Calculated properties

[DFT (r2SCAN)] Mg2PdGa8 (space group P4/mmm, No. 123): interband ε2 (0.5 eV) = 181, interband ε2 (0.75 eV) = 101, interband ε2 (1 eV) = 62, interband ε2 (1.25 eV) = 49, interband ε2 (1.5 eV) = 43, interband ε2 (2 eV) = 28
[DFT (r2SCAN)] VW2Ir3 (space group Pmmm, No. 47): mean Bader basin volume (V) = 9.3 Å³, mean Bader basin volume (W) = 13.1 Å³, mean Bader basin volume (Ir) = 17.2 Å³
[r2SCAN+SOC] LiNO2·H2O (space group P2_1/c, No. 14): valence spin splitting = 0.00 meV, valence spin splitting coefficient α = 0.00 eV Å, conduction spin splitting = 0.00 meV, conduction spin splitting coefficient α = 0.00 eV Å
[hybrid DFT (HSE06)] RbLi2Mg2F7 (space group I4/mmm, No. 139): calculated least direct gap = 10.04 eV, calculated band gap with spin-orbit coupling = 9.72 eV